Computed values

Crystal	System	Method	Remark	Post-reaction HOMO level of the slab relative to E_vac (any gaseous by-product removed) [eV]	Vacuum-aligned lowest empty level of the slab after reaction and purge of any gaseous product [eV]	Post-step minus pre-step surface dipole moment per cell (outward positive, any released gas excluded) [e Å]
(101) surface of α-cristobalite SiO2 with 4.9 Q³ silanols per nm²	reaction La-O-H* + Zr(NMe2)4 → La-O-Zr(NMe2)3* + HNMe2 (next cycle's ligand exchange; following O-H* + LaCp3 → O-La(C5H5)2* + CpH and then O-La(C5H5)2* + H2O → O-La(C5H5)(OH)* + CpH and then O-La(C5H5)(OH)* + H2O → O-La(OH)2* + CpH; the grafted La is bonded to two O and two OH of the surface), 1.63 nm² surface cell	r2SCAN+rVV10	the starting surface has a lower form	-4.75	-0.97	0.54